Simulation summary

Within DFT-r2SCAN, Hg3Zn5S5Se3 in P3m1 (+1.2% biaxial strain in the (0001) plane) (remark: without LO-TO splitting) is found to have a highest optical phonon frequency at Γ of 328 cm⁻¹.